First-principles data

La5SbTe4 (space group I4/m), spin-orbit: if heavy
functional: derived from Eliashberg theory (on r2SCAN's linear response, with PBEsol's spin-orbit correction)
pair-breaking current density in the absence of defects: 0.00 MA/cm²

orthorhombic HfZr2N (space group Immm), spin-orbit: if heavy
functional: derived from Eliashberg theory (on r2SCAN's linear response, with PBEsol's spin-orbit correction)
pair-breaking current density in the absence of defects: 0.58 MA/cm²